First-principles data

According to r2SCAN, tetragonal V3Re4Al(211) surface in I4/mmm has a surface energy of 3.44 J/m2.
According to r2SCAN, orthorhombic Y2NiSn6 in Cmmm has a net moment of 0.00 μB/atom.
At the r2SCAN level, tetragonal Hf2RuPdAs2 in I-42d shows a density of 10.57 g/cm³, an energy above competing phases of 82 meV/atom and a cohesive energy of 5.64 eV/atom.
At the r²SCAN+rVV10 level, CuNbMo2Se6 in Pm shows an energy of formation of -0.73 eV/atom.
At the r²SCAN+rVV10 level, orthorhombic Ca2SnO4 in Pbam shows a density of 4.84 g/cm³, an energy above competing phases of -24 meV/atom and a cohesive energy of 5.56 eV/atom.
According to r²SCAN+U, rhombohedral Mn2InTaO6 in R3 has a largest atomic moment of 4.21 μB, a magnetisation of 0.00 T and a lead of parallel spins over the best other order of -21 meV per magnetic atom.
At the r2SCAN level, tetragonal NaHfPd6(310) surface in P4/mmm shows a surface energy of 1.44 J/m2.
At the r²SCAN+U level, ilmenite-type NiMnO3 shows a volume of 9.5 Å³/atom.
According to r²SCAN+D4, a (001)-oriented surface of dehydroxylated pyrophyllite (Al2Si4O11) has an ionization energy of 7.26 eV.
At the r²SCAN+rVV10 level, orthorhombic Hg2CdSe2S in Cmc21 shows a bulk modulus of 56 GPa.
At the r2SCAN level, the neutral point defect V(Se) in hexagonal KNbMo2Se6 in P-62m (Se-rich) shows a defect formation energy of 3.18 eV.
According to r2SCAN, cubic Sc3Pd20Ge6 in Fm-3m has a shear modulus of 37 GPa and a Young's modulus of 104 GPa.